Computed values

Calculations on GdAg2Zn (C2/c) with PBEsol yield a ΔHf of -0.3 eV atom⁻¹. With PBEsol+DMFT, we obtain for cubic niobium gallium oxide (Nb4GaO8) (F-43m, cubic) a highest long-lived on-site d-electron moment in the paramagnetic (PM) phase of 0.132 Bohr magnetons, a max. d-shell μ_inst of 1.524 Bohr magnetons and a quasiparticle mass renormalisation of 1.128. With r2SCAN+D3(BJ), we obtain for rhombohedral strontium indium oxide (SrIn2O4) (R-3m, rhombohedral) (on the lattice of SrBi2O4) (remark: doubtful: a control may not isolate what it is meant to, or may not be quite as described) an incompressibility of 34 GPa. Calculations on Sr4Sn3Si (Pmm2) (+1.5% uniaxial strain along [001]) with r2SCAN yield a calculated VBM–CBM gap of 0.0 eV. Calculations on hexagonal C2PbSiTi4 (P-6m2, hexagonal) with r2SCAN yield a mean density of states in a window of roughly ±0.2 eV centred on EF of 0.399 states/eV per atom, a G_VRH of 103.0 GPa, a Young's modulus (Voigt–Reuss–Hill average) of 251.9 GPa, a C11 of 290.8 GPa, a C12 of 82.03 GPa and a C13 of 82.02 GPa. Calculations on tetragonal Mn-Fe-Pt-Ni compound Mn3Fe3Pt2Ni2 (P4mm, tetragonal) (at 3 GPa) with PBEsol yield an a of 2.702 Å, a c of 16.50 Å, a ρ_calc of 11.58 g/cc, a mean nearest-neighbour distance of 2.475 Å, a shortest center-to-vertex distance in the Pt coordination polyhedron of 2.616 Å and a longest Pt bond length in the first coordination shell of 2.702 Å. With HSE06, we obtain for tetragonal GeLi2Se4Sr (I-42m, tetragonal) a calculated VBM–CBM gap of 2.3 eV. With PET-OMat-S (machine-learned potential), we obtain for monoclinic B3InN4 (Cm, monoclinic) a G_VRH of 121.4 GPa, a Young's modulus (Voigt–Reuss–Hill average) of 304.7 GPa, a ν (Hill average) of 0.255, an aggregate compressional wave velocity VP of 8.781 km s⁻¹, an isotropic aggregate VS of 5.036 km s⁻¹ and a Debye temperature from elastic constants of 806.3 K. Calculations on La4Zn2Al (R-3m) with WC yield a mean density of states in a window of roughly ±0.2 eV centred on EF of 1.098 states/eV per atom. With r2SCAN, we obtain for hexagonal BiC2ZnZr4 (P-6m2, hexagonal) (+2% biaxial strain in the (10-10) plane, other dimensions held) a mean density of states in a window of roughly ±0.2 eV centred on EF of 0.545 states/eV per atom, a ΔE vs. the undeformed cell of 11.30 meV per atom and an average in-plane normal stress (+ tensile, − compressive) of 4.830 GPa. With r2SCAN50, we obtain for rhombohedral Al2In3P2Sb3 (R3m, rhombohedral) (+2.4% uniaxial strain along [1-100]) a calculated smallest direct gap of 2.154 eV. With PBEsol, we obtain for tetragonal B2Co2LaO3Y2 (I4/mmm, tetragonal) a ΔHf of -1.9 eV atom⁻¹.